First-principles data

Calculations on the (010) surface of Co3Cr4(PO4)6 (P-1) (ending in CrO3 over P) with r²SCAN+U yield a m_loc of the uppermost Cr sites of 2.31 Bohr magnetons and a m_loc of the uppermost Co sites of 2.54 Bohr magnetons.
With r2SCAN meta-GGA, we obtain for the (100) surface of monoclinic Zr4Co2In4Sn (P2/m, no. 10) (terminated by a half layer of Sn over In) a m_loc of the uppermost Co sites of 1.10 Bohr magnetons.
Calculations on the (10-10) surface of trigonal CoPdSb2 (P-3m1, no. 164) (terminated by Sb over CoPd) with r2SCAN meta-GGA yield a m_loc of the uppermost Co sites of 0.71 Bohr magnetons.
Calculations on the (10-1) surface of monoclinic GdTa3O9 (P2_1/m, no. 11) (terminated by Gd over 2 O) with r2SCAN meta-GGA yield a m_loc of the uppermost Gd sites of 6.83 Bohr magnetons.
Calculations on the (100) surface of FeCr2Se4 (C2/m) (ending in half a plane of Fe over Se) with r2SCAN meta-GGA yield a m_loc of the uppermost Fe sites of 3.15 Bohr magnetons and a m_loc of the uppermost Cr sites of 2.80 Bohr magnetons.
With r²SCAN+U, we obtain for the (010) surface of monoclinic BaMo2O2(P2O7)2 (P2_1/c, no. 14) (terminated by a half layer of O over a half layer of O, MoP, O, O, O, O, P, O, O, Ba, O, O, P, O, O, O, O, MoP, 2 O, 2 O and MoP) a m_loc of the uppermost Mo sites of 0.40 Bohr magnetons.
Calculations on the (1-20) surface of triclinic Gd4Hf3O12 (P-1, no. 2) (terminated by O over O, O and O) with r2SCAN meta-GGA yield a m_loc of the uppermost Gd sites of 6.83 Bohr magnetons.
With r2SCAN meta-GGA, we obtain for the (111) surface of cubic EuHg (Pm-3m, no. 221) (terminated by a half layer of Hg over Eu) a m_loc of the uppermost Eu sites of 6.99 Bohr magnetons.
With r²SCAN+U, we obtain for the (100) surface of tetragonal MgNiO2 (I4_1/amd, no. 141) (terminated by MgNiO2 over MgNiO2) a m_loc of the uppermost Ni sites of 1.65 Bohr magnetons.
With r2SCAN meta-GGA, we obtain for the (100) surface of monoclinic Cu2(AsO4)Cl (P2_1/m, no. 11) (terminated by a half layer of Cu over Cl) a m_loc of the uppermost Cu sites of 0.58 Bohr magnetons.
With r2SCAN meta-GGA, we obtain for the (01-12) surface of ZnRhF6 (R-3) (ending in F over 2 F) a m_loc of the uppermost Rh sites of 0.56 Bohr magnetons.
Calculations on the (10-10) surface of paraelectric hexagonal YMnO3 (P63/mmc) (ending in MnO2 over Y2O2) with r²SCAN+U yield a m_loc of the uppermost Mn sites of 3.19 Bohr magnetons.